DFT results

K3TaSe3Te [#36] by DFT-PBEsol => hole effective mass (harmonic mean over directions) 0.922 m₀
In6AlSb7 (indium aluminum antimonide) [#160], -0.75% uniaxial strain parallel to [1-100] by PBEsol+D3(BJ) => theoretical VBM–CBM gap 0.00 eV
C14 Laves phase TiCr2, -3% (0001) biaxial strain, out-of-plane dimension fixed by PET-OMat-S (machine-learned potential) => strain-induced change in total energy 35.06 meV atom⁻¹, average in-plane stress (σ_xx + σ_yy)/2 (tensile > 0) -15.19 GPa
Mg4Sn2STe5 [P3m1] by HSE03+SOC (remark: doubtful: the gap is so narrow that the bands may be crossed or inverted) => theoretical minimum direct band gap 0.846 eV